Calculated properties

Compound; Case; Method; Length of the Cr-Cl bond being cleaved [Å]; Mayer bond index of the breaking Cr···Cl bond; Length of the H-N bond being cleaved [Å]; Mayer bond index of the breaking H···N bond; Length of the developing chromium–nitrogen bond [Å]; Mayer bond index for the forming Cr-N bond
transition state of the gas-phase protolysis CrO2Cl2 + (CH3)3CNH2 → CrO2((CH3)3CNH)Cl + HCl; S = 0 pathway; ωB97X-D3(BJ); 3.25; 0.20; 1.19; 0.51; 1.92; 0.82